Computed values

formula & space group & case & functional & result \\
\hline
AlBN$_{2}$ & R3m & biaxially strained by +2% in the (0001) plane & r2SCAN & lattice constant a 2.909 Å; cell length c 13.89 Å; crystallographic density D$_{x}$ 3.220 g/cm^3; mean nearest-neighbor separation 1.655 Å; d$_{min}$(Al–first shell) 1.821 Å; longest Al–X distance (X = first-shell neighbor) 1.872 Å \\
InPtCe & P-62m & biaxially strained by +1% in the (0001) plane & LDA & strain perpendicular to the (0001) plane -1.373 % \\